Formula; Space group; Case; Functional; Result
(100)-oriented Ru2Si surface; C2/m, monoclinic; t_film = 4.9 Å; PBEsol; N(E) within ~0.2 eV of EF 1.094 states/eV per atom
(001)-oriented IrGe4 surface; Ccce, orthorhombic; t_film = 11.4 Å; optB88-vdW; N(E) within ~0.2 eV of EF 0.447 states/eV per atom
MgLu2Ge2; P4/mbm; (100) surface, 14.1 Å film; r²SCAN; N(E) within ~0.2 eV of EF 0.292 states/eV per atom
(10-10)-oriented CoPt5 surface; P-62m, hexagonal; t_film = 16.4 Å; HISS; "N(E) within ~0.2 eV of EF 0.389 states/eV per atom; spin polarisation in the vicinity of the Fermi level -41.87 %; maximum local spin moment 2.623 Bohr magnetons"
Y3RhPd2InSn2; Amm2, orthorhombic; -; SOGGA; N(E) within ~0.2 eV of EF 0.557 states/eV per atom
TiMo2SiC4; P3m1; -; LDA; N(E) within ~0.2 eV of EF 0.268 states/eV per atom
(001)-oriented Pd8CuGe2 surface; Immm, orthorhombic; t_film = 11.5 Å; HSE06; N(E) within ~0.2 eV of EF 0.222 states/eV per atom
Hf2N; Pnnm; (010) surface, 13.6 Å film; r²SCAN; N(E) within ~0.2 eV of EF 0.582 states/eV per atom
TaCo2Ni; I-4m2; -; LDA; "N(E) within ~0.2 eV of EF 1.013 states/eV per atom; average electron speed at the Fermi level 1.930 10⁵ m/s; spin polarisation in the vicinity of the Fermi level -44.90 %; maximum local spin moment 0.734 Bohr magnetons"
Ca2RuZn6; P-3m1; (0001) surface, 11.6 Å film; SG4; N(E) within ~0.2 eV of EF 0.495 states/eV per atom
(110)-oriented RuFeIrSi surface; F-43m, cubic; t_film = 8.3 Å; PBEsol; "N(E) within ~0.2 eV of EF 0.867 states/eV per atom; spin polarisation in the vicinity of the Fermi level 2.50 %; maximum local spin moment 3.079 Bohr magnetons"
SrCaAuAg; F-43m; (110) surface, 7.9 Å film; WC; N(E) within ~0.2 eV of EF 0.652 states/eV per atom